Computed values

Ag3PSe4 (Pmn21) (temperature: 600, bands: hse06, doping: 21) was studied in r2SCAN's bands fitted to HSE06's (with spin-orbit coupling), where its band gap of the bands used, in HSE06 with spin-orbit coupling, negative for an overlap equals 1.41 eV.
Within r2SCAN+DMFT at 600 K, spinel MgCr₂O₄ (double counting: following, kelvin: 600) is found to have a magnetic ions' share of the states at the poorer edge of the gap by DMFT, taken as 0 if there is no gap or a wide band sets it of 82 %.
Within HSE06+D3, InGeSe (R3̄m) is found to have a theoretical least direct gap of 0.84 eV, a theoretical band gap with spin-orbit coupling of 0.81 eV, a density of 5.66 g/cm³ and an energy above competing phases of 10 meV/atom.
Within DFT (r2SCAN), Sr₂VWO₆ (P4/mmm) is found to have a largest atomic moment of 1.35 μB, a magnetisation of 0.01 T, a size of the spin polarisation at Fermi level of 22 % and a lead of parallel spins over the best other order of -77 meV per magnetic atom.
A (001) slab of Ba₃Sc₂IrO₉ (Immm) was studied in DFT (r2SCAN), where its surface energy equals 1.13 J/m².
Within Meep, on r2SCAN with the gap of HSE06, SnGe₂N₄ (R3̄m) is found to have a wire-grid extinction ratio at 193 nm of 16.0 dB and a wire-grid transmittance at 193 nm of 21 %.
Within DFT (r2SCAN), RbAg₃Au₂ (P6/mmm) is found to have a phonon-limited resistivity at 300 K along the best direction of 4.74 μΩ cm, a ratio of the highest to the lowest resistivity by direction of 3.14, a phonon-limited resistivity at 77 K by Ziman's formula in r2SCAN of 1.96 μΩ cm, a rise of the phonon-limited resistivity with temperature at 300 K in r2SCAN of 0.340 % per K, a Drude lifetime of the electrons at 300 K in r2SCAN of 17.8 fs and a plasma energy in r2SCAN of 5.63 eV.
ReB2-type OsB₂ was studied in DFT (r2SCAN), where its phonon-limited resistivity at 300 K along the best direction in r2SCAN equals 28.70 μΩ cm, its ratio of the highest to the lowest resistivity by direction in r2SCAN equals 2.45, its phonon-limited resistivity at 77 K by Ziman's formula in r2SCAN equals 6.77 μΩ cm, its rise of the phonon-limited resistivity with temperature at 300 K equals 0.395 % per K, its Drude lifetime of the electrons at 300 K in r2SCAN equals 7.1 fs and its plasma energy in r2SCAN equals 3.81 eV.